Computed values

GGA-PBE gives ScInAl2O6 [#146] (biaxial ε_∥ = -1%, (0001) plane) (remark: doubtful) a harmonic mean of the directional hole effective masses of 2.027 m_0.